Computed values

When HfTaNb<sub>3</sub> [#63] is calculated with DFT-r2SCAN, the average Hf Bader charge is 0.62 e, the average Ta Bader charge is -0.13 e and the average Nb Bader charge is -0.16 e.

When La2RhCu [P21/m] is calculated with DFT-r2SCAN, the volume-normalised absorption cross-section of a small spherical particle in water over 400–700 nm is 15 μm²/μm³ and the volume-normalised absorption cross-section of a small spherical particle in water over 700–1350 nm is 6.5 μm²/μm³.